We ran r²SCAN on Sc2Fe5AlB2 (P4/mbm) and found that its resistivity times mean free path along worst axis is 24.8 ×10⁻¹⁶ Ω m² and its spin polarisation of current is 45 %.

When CaY2Te3 (P-3m1) is calculated with r2SCAN+rVV10, the interband ε2 (3 eV) is 1.5 and the interband ε2 (5 eV) is 8.1.

When La4O (Pm-3m) is calculated with r2SCAN+rVV10, the colour CIELAB (L*) is 87, the colour CIELAB (a*) is 1, the colour CIELAB (b*) is -1 and the colour CIELAB (C*) is 1.

We ran r²SCAN on InTa2S6 (P-3m1) and found that its resistivity times mean free path along worst axis is 95.1 ×10⁻¹⁶ Ω m².

When LaY3Se4 (Pm-3m) is calculated with r2SCAN+rVV10, the permittivity at 633 nm (ε1) is -4.3 and the permittivity at 633 nm (ε2) is 2.5.

We ran r²SCAN on Pr3Sn (Pm-3m) (remark: 4f levels left out) and found that its computed band gap is 0.00 eV.

When MgCuSi2As4 (I-4) is calculated with r²SCAN, the interband ε2 (3 eV) is 10 and the interband ε2 (5 eV) is 11.

We ran r²SCAN on Sc2Cu2In (P42/mnm) and found that its unscreened plasma energy of free electrons is 3.18 eV, its least unscreened plasma energy over polarisations is 2.58 eV, its lowest plasmon is 13.16 eV, its plasmonic quality −ε1/ε2 at 633 nm is 0.13, its sunlight absorbed by an opaque piece is 42 % and its daylight through a 10 nm film is 26 %.